## Ba2SrSeO6 [R-3, No. 148], constrained to the Ba2SrWO6 lattice
PBEsol results
mean distance to the nearest neighbour: 2.119 Å
mean distance from the Se site to its 6 nearest neighbours: 1.847 Å